Calculated properties

MgPt2Y (110) (Fm-3m) (4.7 Å thick film) was studied in PBEsol, where its density of states within about 0.2 eV of the Fermi level equals 0.429 states/eV per atom. Within MS-PBEl, IrSi3Y (100) (I4mm) (6.2 Å thick film) is found to have a density of states within about 0.2 eV of the Fermi level of 0.362 states/eV per atom.